Within r2SCAN meta-GGA, a substitutional Pt impurity at the Cu site (next to 6 Ag and 6 Cu) in Ag2Cu7 (R-3, #148) (substitution level 1/28) is found to have a lattice constant a of 4.613 Å, a lattice constant c of 19.04 Å, a mean distance from the doped site to its 12 nearest neighbours of 2.684 Å and a change in volume per atom of 1.132 %.